First-principles data

dmpd adsorbed on Ru(10-11), dmpd: 2,4-dimethylpentadienyl / rev-vdW-DF2 (remark: this method missed its lab check) / energy of formation from CH4(g) and H2(g): 3.70 eV
SiCl3 adsorbed on the Mo(321) surface / RPBE//rev-vdW-DF2 (remark: the same calculation in rev-vdW-DF2 missed its lab check; some starts fell apart, so it may be short-lived) / energy of formation from HCl(g), SiH4(g) and H2(g): -2.35 eV